Computed values

wurtzite AlP [P63mc] | DD-RSH-CAM | calculated DD-RSH-CAM E$_{g}$(min. direct) − E$_{g}$(fundamental) 0.53 eV